When alpha-Ce₃Al is calculated with r2SCAN+D4, the P-wave velocity is 3.12 km s⁻¹, the shear-wave speed is 1.80 km s⁻¹ and the Debye temperature (ΘD) is 197 K.